Calculated properties

Compound & Symmetry & Theory & Remark & Result \\
\hline
Ir13Ga12Si16 & Pm-3m & DFT (r2SCAN) & - & magnetic moment 0.00 μB/atom \\
BaB$_{5}$C$_{2}$N$_{2}$H$_{3}$ & Cm & DFT (r2SCAN) & - & density 3.12 g/cm³; energy above competing phases 44 meV/atom; cohesive energy 5.65 eV/atom \\
ordered V$_{4}$Ge$_{0.5}$Si$_{4.5}$As$_{3}$ & Pmm2 & DFT (r2SCAN) & - & formation energy -0.42 eV/atom \\
Li$_{6}$InN$_{3}$ & C2/m & DFT (r2SCAN) & - & volume 9.7 Å³/atom \\
ordered Mg$_{0.625}$Zn$_{0.375}$O & P4/mmm & r2SCAN, quasi-harmonic to first order & - & mean linear thermal expansion at 300 K by r2SCAN 11.3 10⁻⁶/K; mean linear thermal expansion from 300 to 1000 K by r2SCAN 13.2 10⁻⁶/K; mean Grüneisen parameter at 300 K by r2SCAN 1.69; thermal pressure coefficient at 300 K by r2SCAN 5.75 MPa/K \\
BeSnF$_{4}$ & Pnma & TASK & - & calculated excess of the least direct gap over the band gap in TASK 0.00 eV \\
Ba3Sn2O7 & I4/mmm & hybrid DFT (HSE06) & - & calculated band gap 3.63 eV \\
(021)-oriented ThSiO surface & Cmcm & DFT (r2SCAN) & on (021), with the saddle 0.04 eV below the gas & barrier to splitting gaseous NH3 in r2SCAN 0.00 eV \\
Mg$_{2}$MoO$_{4}$ & Fd$\bar{3}$m & r2SCAN+U & - & largest atomic moment 1.03 μB; magnetisation 0.00 T; lead of parallel spins over the best other order -1 meV per magnetic atom \\
Sr$_{2}$NiO$_{4}$ & Pnma & DFT (r2SCAN) & - & largest atomic moment 1.92 μB; magnetisation 0.00 T; lead of parallel spins over the best other order -24 meV per magnetic atom \\
(001)-oriented La$_{2}$Sb surface & I4/mmm & r2SCAN+rVV10 & - & surface energy 1.10 J/m2 \\
Ra$_{3}$SiO$_{5}$ & I4/mcm & hybrid DFT (HSE06) & - & calculated band gap 4.59 eV \\